First-principles data

Compound; Symmetry; Method; Size of the longitudinal piezoelectric coefficient d along c [pC/N]
BaH₂TeO₂F₄; Pmn2₁, orthorhombic; r²SCAN, for one domain at 0 K; 3.6
Rb₃Ta₃O₆(BO₃)₂; P6̄2m, hexagonal; r²SCAN, for one domain at 0 K; 0.0
Ra₃Ga₃NbSi₂O₁₄; P321, trigonal; r²SCAN, for one domain at 0 K; 0.0
ferroelectric lithium tantalate; -; r²SCAN, for one domain at 0 K; 7.0